{"formula": "NbWSe4", "sg": "P-6m2", "case": "Cr substituting for Nb, 1 in 4", "xc": "rVV10", "density of states within about 0.4 eV of the Fermi energy [states/eV per atom]": 0.304, "spin polarization near the Fermi level [%]": -32.31, "net spin magnetisation per cell [μB]": 2.34, "largest atomic spin magnetic moment [μB]": 1.866}